DFT results

Calculations on Si:Bi (Fd-3m, [Bi] = 2.3×10²⁰ cm⁻³, 0.463% of Si sites) (without spin-orbit coupling, periodic arrangement of neutral dopant atoms, undoped bulk r2SCAN cell dimensions) with TASK on r2SCAN geometries (remark: not checked against measurements) yield a v_doped/v_undoped (band velocity at the Fermi surface, supercell folding corrected) of 0.92, a spectral weight retained by the unfolded band at EF of 95 %, a bismuth admixture in the band at the Fermi energy of 3.3 % and a pre-doping band weight on the replaced atom at EF of 0.5 %.